Simulation summary

* RhPd₂Bi₄ (#12): DFT (r2SCAN) Rh–Bi nearest-neighbor distance 2.75 angstrom, Pd–Bi nearest-neighbor distance 2.76 angstrom
* Sc₂NS (#166): DFT (r2SCAN) Sc–N nearest-neighbor distance 2.28 angstrom, Sc–S nearest-neighbor distance 2.60 angstrom
* MgPdCuIn (#216): DFT (r2SCAN) Mg–Cu nearest-neighbor distance 2.76 angstrom, Mg–Pd nearest-neighbor distance 2.76 angstrom, Pd–In nearest-neighbor distance 2.76 angstrom
* Fe2ZnGa (P4/mmm): DFT (r2SCAN) Fe–Fe nearest-neighbor distance 2.59 angstrom, Zn–Ga nearest-neighbor distance 2.59 angstrom
* Y₂AsSe (#166): DFT (r2SCAN) Y–As nearest-neighbor distance 2.85 angstrom, Y–Se nearest-neighbor distance 2.95 angstrom
* LiLuSe₂ (#166): DFT (r2SCAN) Lu–Se nearest-neighbor distance 2.80 angstrom, Li–Se nearest-neighbor distance 2.82 angstrom
* Y₃NiZn₃Ge₂ (#189): DFT (r2SCAN) Ni–Zn nearest-neighbor distance 2.62 angstrom, Zn–Ge nearest-neighbor distance 2.71 angstrom, Y–Ni nearest-neighbor distance 2.75 angstrom
* CoVTe₂ (#64): r²SCAN+rVV10 Co–Co nearest-neighbor distance 2.41 angstrom, Co–Te nearest-neighbor distance 2.50 angstrom, Co–V nearest-neighbor distance 2.58 angstrom
* ScHf₂Co₃ (#164): DFT (r2SCAN) Hf–Co nearest-neighbor distance 2.70 angstrom, Sc–Co nearest-neighbor distance 2.71 angstrom
* Ca2Pd3Ge2 (Pmma): DFT (r2SCAN) Pd–Ge nearest-neighbor distance 2.52 angstrom, Ca–Pd nearest-neighbor distance 2.92 angstrom
* ThCoSiC (P4/nmm): DFT (r2SCAN) Si–C nearest-neighbor distance 1.87 angstrom, Co–Si nearest-neighbor distance 2.25 angstrom, Th–C nearest-neighbor distance 2.47 angstrom
* Cu3MgO4 (Pmm2): DFT (r2SCAN) Cu–O nearest-neighbor distance 1.91 angstrom, Mg–O nearest-neighbor distance 2.01 angstrom
* C₂H₄Ba₂F₂O₆S₂ (#14): r²SCAN+rVV10 H–C nearest-neighbor distance 1.09 angstrom, O–S nearest-neighbor distance 1.46 angstrom, Ba–F nearest-neighbor distance 2.63 angstrom
* EuVF₆ (#148): r²SCAN+U V–F nearest-neighbor distance 1.91 angstrom, Eu–F nearest-neighbor distance 2.29 angstrom
* BaZnAlSi₂ (#119): DFT (r2SCAN) Si–Si nearest-neighbor distance 2.52 angstrom, Al–Si nearest-neighbor distance 2.61 angstrom, Zn–Si nearest-neighbor distance 2.61 angstrom, Ba–Zn nearest-neighbor distance 3.41 angstrom
* ZrTiGa₆ (#123): DFT (r2SCAN) Ga–Ga nearest-neighbor distance 2.79 angstrom, Ti–Ga nearest-neighbor distance 2.79 angstrom, Zr–Ga nearest-neighbor distance 2.85 angstrom
* LiNiP (#62): DFT (r2SCAN) Ni–P nearest-neighbor distance 2.23 angstrom, Li–P nearest-neighbor distance 2.58 angstrom
* Pb₂CuBr₅ (#15): r²SCAN+rVV10 Cu–Br nearest-neighbor distance 2.39 angstrom, Pb–Br nearest-neighbor distance 2.98 angstrom
* ZrOSCl₆ (#14): r²SCAN+rVV10 O–S nearest-neighbor distance 1.47 angstrom, S–Cl nearest-neighbor distance 2.06 angstrom, Zr–O nearest-neighbor distance 2.27 angstrom, Zr–Cl nearest-neighbor distance 2.36 angstrom
* Rb2TlCeSe4 (P2/m): r²SCAN+rVV10 Tl–Se nearest-neighbor distance 2.91 angstrom, Ce–Se nearest-neighbor distance 2.93 angstrom, Rb–Se nearest-neighbor distance 3.39 angstrom
* Hf₄GaPN₂ (#187): DFT (r2SCAN) Hf–N nearest-neighbor distance 2.25 angstrom, Hf–P nearest-neighbor distance 2.59 angstrom, Hf–Ga nearest-neighbor distance 2.88 angstrom
* K₄Y₃PuSe₈ (#166): r²SCAN+rVV10 Y–Se nearest-neighbor distance 2.88 angstrom, Pu–Se nearest-neighbor distance 2.93 angstrom, K–Se nearest-neighbor distance 3.25 angstrom
* TiMnSi (#189): DFT (r2SCAN) Mn–Si nearest-neighbor distance 2.40 angstrom, Ti–Si nearest-neighbor distance 2.64 angstrom
* CaCN₂ (#62): DFT (r2SCAN) C–N nearest-neighbor distance 1.23 angstrom, Ca–N nearest-neighbor distance 2.44 angstrom
* Hf6PtSn2 (P-62m): DFT (r2SCAN) Hf–Pt nearest-neighbor distance 2.68 angstrom, Hf–Sn nearest-neighbor distance 3.00 angstrom
* RbSO₄F (#2): DFT (r2SCAN) S–O nearest-neighbor distance 1.44 angstrom, O–F nearest-neighbor distance 1.46 angstrom, Rb–O nearest-neighbor distance 2.95 angstrom
* Ag2Cu2Cl5 (P21/m): r²SCAN+rVV10 Cu–Cl nearest-neighbor distance 2.17 angstrom, Ag–Cl nearest-neighbor distance 2.63 angstrom
* Rb₃CePu₂O₉ (#8): DFT (r2SCAN) Pu–O nearest-neighbor distance 1.92 angstrom, Ce–O nearest-neighbor distance 2.12 angstrom, Rb–O nearest-neighbor distance 3.00 angstrom
* Ti2ZnGa3 (Cmmm): DFT (r2SCAN) Ga–Ga nearest-neighbor distance 2.66 angstrom, Ti–Ga nearest-neighbor distance 2.69 angstrom, Zn–Ga nearest-neighbor distance 2.74 angstrom
* Sr₃Pt₄Sb₄ (#71): r²SCAN+rVV10 Pt–Sb nearest-neighbor distance 2.59 angstrom, Sr–Pt nearest-neighbor distance 3.30 angstrom, Sr–Sb nearest-neighbor distance 3.39 angstrom
* Ag₆PdBr₁₂ (#148): r²SCAN+rVV10 Pd–Br nearest-neighbor distance 2.51 angstrom, Ag–Br nearest-neighbor distance 2.61 angstrom
* Tl₂Mn₂SbSe₆ (#12): r²SCAN+rVV10 Mn–Se nearest-neighbor distance 2.58 angstrom, Sb–Se nearest-neighbor distance 2.78 angstrom, Tl–Se nearest-neighbor distance 3.15 angstrom